Simulation summary

non-crystalline InGaZnO4, reaction In-O + H2O → In-OH + H-O of one molecule with one In-O bond, at one 2.27 Å bond picked as typical, with the attacked In bonded to 6 O, and the leaving O to 2 Ga, 1 Zn and 1 In at angles of 95°, 96° and 96° to the bond / transition-state theory on r2SCAN+rVV10 (remark: not checked against measurements; a learned potential made the glass; other bonds change too; the search is unsure in glasses with a metal; includes the molecule's move from another atom, where it may react more easily; the attacked bond doesn't fully break; a higher saddle may lie on the way; no tunnelling or back reaction) / log10 rate coefficient (s⁻¹, molecule already at the bond, 400 °C) 6.3 / log10 rate coefficient (s⁻¹, molecule already at the bond, 900 °C) 9.4
outdiffusion of carbon at the RuAl(100) surface with Al termination, 1.4 C nm⁻², initial state: lowest-energy site 2.15–4.3 Å deep, final state: lowest-energy site ≤ 2.15 Å deep / r2SCAN+rVV10 + harmonic transition-state theory on rescaled rev-vdW-DF2 geometries and vibrations (remark: not checked against measurements) / log₁₀(k/s⁻¹) at 200 °C -12.0 / log₁₀(k/s⁻¹) at 300 °C -7.6 / log₁₀(k/s⁻¹) at 400 °C -4.5
gas-phase reaction SiH3CH3 → CH4 + SiH2 / transition-state theory on ωB97M-V//PBE0-D3(BJ) with Lindemann falloff (remark: this method missed its lab check on main-group rates) / log10 of the rate coefficient in s⁻¹ at 300 °C with N2 as bath gas at 100 Pa -13.6
outward migration of sulfur at Rh(111), 1.8 S atoms/nm², from the most stable subsurface site within 2.15 Å of the surface to the most stable surface site / RPBE + harmonic transition-state theory on rescaled rev-vdW-DF2 geometries and vibrations (remark: not checked against measurements; a host atom moved far off its site; the saddle leads to a state with a displaced host atom) / log₁₀(k/s⁻¹) at 200 °C 11.4 / log₁₀(k/s⁻¹) at 300 °C 11.7 / log₁₀(k/s⁻¹) at 400 °C 11.8
hydrogen diffusion toward the stepped Mo(321) surface from below, 1.8 H/nm², most stable site at depth 2.15–4.3 Å → most stable subsurface site at depth ≤ 2.15 Å, no tunneling correction / r2SCAN+rVV10 + harmonic transition-state theory on rescaled rev-vdW-DF2 geometries and vibrations / log₁₀(k/s⁻¹) at 200 °C 10.7 / log₁₀(k/s⁻¹) at 300 °C 11.1 / log₁₀(k/s⁻¹) at 400 °C 11.5
Si36N22C28H54 model of a-SiCN:H at 39 at% H, reaction Si-H + HBr → Si-Br + H2 of one molecule with one Si-H bond, for a single site chosen for its low-energy transition state, bond length 1.5 Å, the Si under attack bound to 1 H, 2 N and 1 C and the departing H to 1 Si / transition-state theory on r2SCAN+rVV10 (remark: not checked against measurements; the glass is a bond-switching model; may be several orders of magnitude too high; no tunnelling or back reaction) / log10 rate coefficient (s⁻¹, molecule already at the bond, 25 °C) -4.6 / lg r at 25 °C (reaction frequency r per bond in s⁻¹, gas uptake equilibrated at 1 bar) -4.6
inward diffusion of B at the Co/Si-terminated CoSi(100) surface, 1.3 B atoms/nm², from its most stable site on the surface to that up to 2.15 Å deep / rev-vdW-DF2 + harmonic transition-state theory (remark: not checked against measurements; run without spin, though it may be magnetic) / log₁₀(k/s⁻¹) at 200 °C 6.1 / log₁₀(k/s⁻¹) at 300 °C 7.3 / log₁₀(k/s⁻¹) at 400 °C 8.1
gas-phase reaction Ti(N(CH3)2)4 → TiH(N(CH3)2)3 + CH3NCH2 / transition-state theory on ωB97M-V//PBE0-D3(BJ) with Lindemann falloff (remark: this method missed its lab check on main-group rates) / log10 of the rate coefficient in s⁻¹ at 300 °C with N2 as bath gas at 100 Pa -5.2
P ingress at the Al-terminated (110) face of Al3Ta, 1.4 P atoms/nm², from its most stable site on the surface to that 2.15 to 5 Å deep / rev-vdW-DF2 + harmonic transition-state theory (remark: not checked against measurements; the saddle leads to a state with a displaced host atom) / log₁₀(k/s⁻¹) at 200 °C -35.9 / log₁₀(k/s⁻¹) at 300 °C -27.4 / log₁₀(k/s⁻¹) at 400 °C -21.5
out-diffusion of fluorine at the C54-TiSi2(111) surface with Si termination, axes a < b < c, the most weakly bound atom of an adsorbed layer of 10.3 F atoms/nm² (7 per cell), with the others left on the surface, from its most stable site 2.15 to 4.3 Å deep to that up to 2.15 Å deep / r2SCAN+rVV10 + harmonic transition-state theory on rescaled rev-vdW-DF2 geometries and vibrations (remark: not checked against measurements; the clean surface is partly reconstructed; the layer reconstructs the surface, and other reconstructions may be lower; metastable, as a structure with a displaced host atom lies lower; the saddle leads to a state with a displaced host atom) / log₁₀(k/s⁻¹) at 200 °C 10.3 / log₁₀(k/s⁻¹) at 300 °C 10.7 / log₁₀(k/s⁻¹) at 400 °C 11.1
B in-diffusion at Si-terminated tetragonal MoSi2(112), 1.2 B nm⁻², initial state: lowest-energy site ≤ 2.15 Å deep, final state: lowest-energy site 2.15–4.3 Å deep / r2SCAN+rVV10 + harmonic transition-state theory on rescaled rev-vdW-DF2 geometries and vibrations (remark: not checked against measurements; a lower route may have been missed) / log₁₀(k/s⁻¹) at 200 °C -4.0 / log₁₀(k/s⁻¹) at 300 °C -1.0 / log₁₀(k/s⁻¹) at 400 °C 1.1
gas-phase reaction cyclo[CH2CHCHCH2CHCHCHCH] → cyclo[CHCHCHCHCHCHCHCH] + H2 / transition-state theory on r2SCAN-D4//PBE0-D3(BJ) with Lindemann falloff (remark: the same calculation in ωB97M-V missed its lab check on main-group rates) / log10 of the rate coefficient in s⁻¹ at 300 °C with N2 as bath gas at 100 Pa -10.8